Simulation summary

Compound & Symmetry & Case & measured & Theory & Result \\
\hline
Ba3CaTi4O12 & I4mm & - & - & r²SCAN+rVV10 & density 5.53 g/cm³; energy above competing phases 25 meV/atom; cohesive energy 6.61 eV/atom \\
Li5GaGe2O8 & Cc & - & - & r2SCAN & density 3.73 g/cm³; cohesive energy 4.73 eV/atom \\
fcc titanium & - & - & Ti (P63/mmc): density = 4540 kg/m³ (at STP), cohesive energy = 469.9 kJ/mol, or 4.87 eV per atom & r2SCAN & density 4.55 g/cm³; energy above competing phases 92 meV/atom; cohesive energy 4.60 eV/atom; states at Fermi level 1.43 per eV per atom \\
Bi3SbTe6 & P21/m & - & - & r²SCAN+rVV10 & density 7.07 g/cm³; energy above competing phases 43 meV/atom; cohesive energy 2.74 eV/atom \\
Sc2OsSn & Fm-3m & - & - & r²SCAN+rVV10 & density 8.87 g/cm³; cohesive energy 5.60 eV/atom; states at Fermi level 0.309 per eV per atom \\
CaPtSi3 & I4mm & - & - & r2SCAN & density 6.04 g/cm³; energy above competing phases 12 meV/atom; cohesive energy 5.04 eV/atom; states at Fermi level 0.27 per eV per atom \\
V8GaC4 & C2/m & - & - & LDA & density 6.28 g/cm³; energy above competing phases 33 meV/atom; states at Fermi level 0.77 per eV per atom \\
magnesium perchlorate (Mg(ClO4)2) & P21/c & - & density = 2.6 g/cm³ (anhydrous) & r²SCAN+rVV10 & density 2.70 g/cm³; energy above competing phases 65 meV/atom; cohesive energy 3.07 eV/atom \\
Ta3S2 & I4/mmm & - & - & r²SCAN+D4 & density 11.46 g/cm³; states at Fermi level 0.35 per eV per atom \\
CaPtAl2 & Cmcm & - & - & r2SCAN & density 6.01 g/cm³; energy above competing phases -24 meV/atom; cohesive energy 4.67 eV/atom; states at Fermi level 0.38 per eV per atom \\
gold(II) sulfate (AuSO4) & Pbca & - & - & r²SCAN+rVV10 & density 5.63 g/cm³; energy above competing phases -119 meV/atom; cohesive energy 3.99 eV/atom \\
hexagonal ZrP & P63/mmc & - & density = 5.57 g/cm³ (β, X-ray) & r2SCAN & density 5.42 g/cm³; energy above competing phases -268 meV/atom; cohesive energy 6.10 eV/atom; states at Fermi level 0.31 per eV per atom \\
AuSn3Se2 & I4/mmm & - & - & r2SCAN & density 7.82 g/cm³; energy above competing phases 50 meV/atom; cohesive energy 3.34 eV/atom; states at Fermi level 0.27 per eV per atom \\
TbAgTe2 & P-421m & - & - & r2SCAN & density 7.23 g/cm³; energy above competing phases 2 meV/atom \\
ZnS2O6F2 & R-3 & - & - & r2SCAN & density 2.87 g/cm³; energy above competing phases -47 meV/atom; cohesive energy 4.03 eV/atom \\
CrNiRh2 & P4/mmm & - & - & r2SCAN & density 10.22 g/cm³; energy above competing phases 28 meV/atom; cohesive energy 4.84 eV/atom; states at Fermi level 0.96 per eV per atom \\
Zr6ZnGa & Fm-3m & - & - & r2SCAN & density 6.92 g/cm³; energy above competing phases 27 meV/atom; cohesive energy 5.06 eV/atom; states at Fermi level 0.91 per eV per atom \\
α-iron thiogallate & - & - & - & vdW-DF-cx & density 4.16 g/cm³; energy above competing phases 68 meV/atom \\
Cs2Hg3Se4 & Ibam & - & density = 6.83 g/cm³ (orthorhombic, X-ray density) & r²SCAN+rVV10 & density 6.79 g/cm³; energy above competing phases -35 meV/atom; cohesive energy 2.36 eV/atom \\
Rb2Be2Si2O7 & Pnn2 & - & density = 3.2 g/cm³ (single crystal) & r2SCAN & density 3.11 g/cm³; energy above competing phases -1 meV/atom; cohesive energy 5.76 eV/atom \\
Bi2In2Te5 & P-3m1 & - & - & rev-vdW-DF2 & density 7.22 g/cm³; energy above competing phases 4 meV/atom; states at Fermi level 0.30 per eV per atom \\
Co4OsAl & C2/m & - & - & r2SCAN & density 10.46 g/cm³; energy above competing phases 126 meV/atom; cohesive energy 5.13 eV/atom; states at Fermi level 0.65 per eV per atom \\
Ga2IrO6 & Pnnm & - & - & r2SCAN & density 7.36 g/cm³; energy above competing phases 118 meV/atom; cohesive energy 4.68 eV/atom; states at Fermi level 0.37 per eV per atom \\
Na3MoN3 & Cc & - & - & r²SCAN+rVV10 & density 3.30 g/cm³; energy above competing phases -58 meV/atom; cohesive energy 3.96 eV/atom \\
Mo27C & I4/mmm & without spin polarization & - & r2SCAN & density 10.03 g/cm³; cohesive energy 5.65 eV/atom; states at Fermi level 0.648 per eV per atom \\
HfCoAl2 & Cmcm & - & - & r2SCAN & density 7.96 g/cm³; energy above competing phases 22 meV/atom; cohesive energy 5.10 eV/atom; states at Fermi level 0.45 per eV per atom \\
Ca2RhIrO6 & P21/c & - & - & r2SCAN & density 6.88 g/cm³; energy above competing phases 25 meV/atom; cohesive energy 5.28 eV/atom; states at Fermi level 0.23 per eV per atom \\
Pb15Zr16TiO48 & P1 & - & - & r2SCAN & density 7.72 g/cm³; energy above competing phases 85 meV/atom; cohesive energy 6.15 eV/atom \\
NbNi4 & Imma & - & - & r2SCAN & density 9.24 g/cm³; energy above competing phases 58 meV/atom; cohesive energy 5.18 eV/atom; states at Fermi level 0.39 per eV per atom \\
Ca23MgGe4O32 & Cmmm & - & - & HSE06 & density 3.54 g/cm³; energy above competing phases 83 meV/atom \\
La2InO2 & I4/mmm & - & - & PBEsol & density 6.16 g/cm³; energy above competing phases 53 meV/atom; states at Fermi level 0.28 per eV per atom \\
Ti8ON3 & C2/m & - & - & PBEsol & density 5.07 g/cm³; energy above competing phases 47 meV/atom; states at Fermi level 1.01 per eV per atom \\